Q: What does r2SCAN give for Al₂₄Pt₉La₄ in P1̄?
A: The plasma frequency is 3.04 eV, the rms Fermi velocity is 5.72 ×10⁵ m/s, the resistivity times mean free path is 32.5 ×10⁻¹⁶ Ω m², the lowest plasma frequency is 1.84 eV, the highest plasma frequency is 3.53 eV and the resistivity times mean free path along best axis is 24.8 ×10⁻¹⁶ Ω m².

Task: estimate the r2SCAN+rVV10 result for Bi₄SeS₂ in R3̄m.
Answer: plasma frequency 1.33 eV, rms Fermi velocity 4.18 ×10⁵ m/s, resistivity times mean free path 127 ×10⁻¹⁶ Ω m², lowest plasma frequency 0.84 eV, highest plasma frequency 1.52 eV and resistivity times mean free path along best axis 97.8 ×10⁻¹⁶ Ω m²

Q: What does r2SCAN give for PdCuSe₂ in P1̄?
A: The plasma frequency is 1.91 eV, the rms Fermi velocity is 2.58 ×10⁵ m/s, the resistivity times mean free path is 38.0 ×10⁻¹⁶ Ω m², the lowest plasma frequency is 1.22 eV, the highest plasma frequency is 2.36 eV and the resistivity times mean free path along best axis is 27.7 ×10⁻¹⁶ Ω m².

Task: estimate the r2SCAN result for CuSrGe₂ in Cmcm.
Answer: plasma frequency 4.59 eV, rms Fermi velocity 7.14 ×10⁵ m/s, resistivity times mean free path 17.8 ×10⁻¹⁶ Ω m², lowest plasma frequency 2.76 eV, highest plasma frequency 5.63 eV and resistivity times mean free path along best axis 12.1 ×10⁻¹⁶ Ω m²

Q: What does r2SCAN give for Rh₃Sr₂Ge in R3̄m?
A: The plasma frequency is 4.04 eV, the rms Fermi velocity is 4.86 ×10⁵ m/s, the resistivity times mean free path is 16.5 ×10⁻¹⁶ Ω m², the lowest plasma frequency is 3.77 eV, the highest plasma frequency is 4.53 eV and the resistivity times mean free path along best axis is 13.3 ×10⁻¹⁶ Ω m².

Q: What does r2SCAN give for CrFe2Co in P4/mmm?
A: The plasma frequency is 4.43 eV, the rms Fermi velocity is 3.77 ×10⁵ m/s, the resistivity times mean free path is 10.6 ×10⁻¹⁶ Ω m², the lowest plasma frequency is 3.59 eV, the highest plasma frequency is 4.80 eV and the resistivity times mean free path along best axis is 8.45 ×10⁻¹⁶ Ω m².

Q: What does r2SCAN give for Sc4BBr5 in C2/m?
A: The plasma frequency is 1.95 eV, the rms Fermi velocity is 2.76 ×10⁵ m/s, the resistivity times mean free path is 39.1 ×10⁻¹⁶ Ω m², the lowest plasma frequency is 0.49 eV, the highest plasma frequency is 3.20 eV and the resistivity times mean free path along best axis is 14.9 ×10⁻¹⁶ Ω m².

Q: What does r2SCAN give for Sr2CaGe2N2 in P21/m?
A: The plasma frequency is 2.38 eV, the rms Fermi velocity is 5.68 ×10⁵ m/s, the resistivity times mean free path is 49.4 ×10⁻¹⁶ Ω m², the lowest plasma frequency is 0.50 eV, the highest plasma frequency is 4.03 eV and the resistivity times mean free path along best axis is 17.2 ×10⁻¹⁶ Ω m².

Task: estimate the r2SCAN result for YbZrAs2 in R-3m.
Answer: plasma frequency 2.10 eV, rms Fermi velocity 3.25 ×10⁵ m/s, resistivity times mean free path 38.3 ×10⁻¹⁶ Ω m², lowest plasma frequency 2.07 eV, highest plasma frequency 2.15 eV and resistivity times mean free path along best axis 37.2 ×10⁻¹⁶ Ω m²

Q: What does r2SCAN give for Cu₂Ti₄N in Fd3̄m?
A: The plasma frequency is 1.89 eV, the rms Fermi velocity is 1.81 ×10⁵ m/s, the resistivity times mean free path is 26.6 ×10⁻¹⁶ Ω m² and the spin polarisation of current is 21 %.

Task: estimate the r2SCAN result for GaZn₂La₃ in P4/mmm.
Answer: plasma frequency 3.84 eV, rms Fermi velocity 3.91 ×10⁵ m/s, resistivity times mean free path 15.3 ×10⁻¹⁶ Ω m², lowest plasma frequency 3.82 eV, highest plasma frequency 3.89 eV and resistivity times mean free path along best axis 14.7 ×10⁻¹⁶ Ω m²

Task: estimate the r2SCAN result for Al₃IrMg₃Si₂ in P6̄2m.
Answer: plasma frequency 5.24 eV, rms Fermi velocity 6.60 ×10⁵ m/s, resistivity times mean free path 12.7 ×10⁻¹⁶ Ω m², lowest plasma frequency 5.15 eV, highest plasma frequency 5.41 eV and resistivity times mean free path along best axis 12.3 ×10⁻¹⁶ Ω m²

Task: estimate the r2SCAN result for niobium tin carbide (Nb₂SnC) in C2/m.
Answer: plasma frequency 5.28 eV, rms Fermi velocity 6.06 ×10⁵ m/s, resistivity times mean free path 11.6 ×10⁻¹⁶ Ω m², lowest plasma frequency 4.37 eV, highest plasma frequency 5.84 eV and resistivity times mean free path along best axis 9.87 ×10⁻¹⁶ Ω m²

Task: estimate the r2SCAN result for Ga₄Ni₂La₃ in C2/m.
Answer: plasma frequency 2.53 eV, rms Fermi velocity 2.86 ×10⁵ m/s, resistivity times mean free path 24.5 ×10⁻¹⁶ Ω m², lowest plasma frequency 1.97 eV, highest plasma frequency 2.85 eV and resistivity times mean free path along best axis 20.7 ×10⁻¹⁶ Ω m²

Q: What does r2SCAN give for EuZrSe3 in Pnma?
A: The plasma frequency is 0.59 eV, the rms Fermi velocity is 0.95 ×10⁵ m/s, the resistivity times mean free path is 254 ×10⁻¹⁶ Ω m², the lowest plasma frequency is 0.18 eV, the highest plasma frequency is 0.84 eV and the resistivity times mean free path along best axis is 142 ×10⁻¹⁶ Ω m².

Task: estimate the r2SCAN result for GaZn₂Y₂ in C2/m.
Answer: plasma frequency 2.59 eV, rms Fermi velocity 2.78 ×10⁵ m/s, resistivity times mean free path 23.1 ×10⁻¹⁶ Ω m², lowest plasma frequency 2.13 eV, highest plasma frequency 3.06 eV and resistivity times mean free path along best axis 18.2 ×10⁻¹⁶ Ω m²

Q: What does r2SCAN give for Sc6Si2TeSe3 in C2/m?
A: The plasma frequency is 3.34 eV, the rms Fermi velocity is 5.35 ×10⁵ m/s, the resistivity times mean free path is 24.2 ×10⁻¹⁶ Ω m², the lowest plasma frequency is 2.64 eV, the highest plasma frequency is 3.77 eV and the resistivity times mean free path along best axis is 19.0 ×10⁻¹⁶ Ω m².

Q: What does r2SCAN give for CoFe₅Ta₆ in Immm?
A: The plasma frequency is 4.29 eV, the rms Fermi velocity is 4.08 ×10⁵ m/s, the resistivity times mean free path is 11.9 ×10⁻¹⁶ Ω m², the lowest plasma frequency is 4.15 eV, the highest plasma frequency is 4.37 eV and the resistivity times mean free path along best axis is 11.2 ×10⁻¹⁶ Ω m².

Task: estimate the r2SCAN result for Al₃Sm₂Ge₄ in Cmce.
Answer: plasma frequency 3.52 eV, rms Fermi velocity 6.25 ×10⁵ m/s, resistivity times mean free path 28.4 ×10⁻¹⁶ Ω m², lowest plasma frequency 1.99 eV, highest plasma frequency 4.93 eV and resistivity times mean free path along best axis 18.0 ×10⁻¹⁶ Ω m²

Q: What does r2SCAN give for NiCoSb in P4/nmm?
A: The plasma frequency is 2.86 eV, the rms Fermi velocity is 2.09 ×10⁵ m/s, the resistivity times mean free path is 14.5 ×10⁻¹⁶ Ω m², the lowest plasma frequency is 1.85 eV, the highest plasma frequency is 3.25 eV and the resistivity times mean free path along best axis is 11.8 ×10⁻¹⁶ Ω m².

Task: estimate the r2SCAN result for Zn₅FeZr₆ in Immm.
Answer: plasma frequency 2.27 eV, rms Fermi velocity 2.38 ×10⁵ m/s, resistivity times mean free path 24.7 ×10⁻¹⁶ Ω m², lowest plasma frequency 2.13 eV, highest plasma frequency 2.44 eV and resistivity times mean free path along best axis 21.4 ×10⁻¹⁶ Ω m²

Q: What does r2SCAN give for In₃MgSr₂ in Fmmm?
A: The plasma frequency is 2.86 eV, the rms Fermi velocity is 5.19 ×10⁵ m/s, the resistivity times mean free path is 34.3 ×10⁻¹⁶ Ω m², the lowest plasma frequency is 2.29 eV, the highest plasma frequency is 3.35 eV and the resistivity times mean free path along best axis is 28.0 ×10⁻¹⁶ Ω m².

Q: What does r2SCAN give for Ag₅MgBa₆ in Cmmm?
A: The plasma frequency is 3.38 eV, the rms Fermi velocity is 3.85 ×10⁵ m/s, the resistivity times mean free path is 18.0 ×10⁻¹⁶ Ω m², the lowest plasma frequency is 3.15 eV, the highest plasma frequency is 3.70 eV and the resistivity times mean free path along best axis is 15.7 ×10⁻¹⁶ Ω m².

Q: What does r2SCAN give for Au₆Cu₅Ge in Cmmm?
A: The plasma frequency is 6.51 eV, the rms Fermi velocity is 9.02 ×10⁵ m/s, the resistivity times mean free path is 10.7 ×10⁻¹⁶ Ω m², the lowest plasma frequency is 6.24 eV, the highest plasma frequency is 6.72 eV and the resistivity times mean free path along best axis is 10.3 ×10⁻¹⁶ Ω m².